First-principles data

1. LiAgGe2Te3 [Cm]: DFT (r2SCAN) density 5.80 g/cm^3, decomposition energy ΔEd (compound minus competing phases) 76 meV per atom, cohesion energy 2.96 eV/atom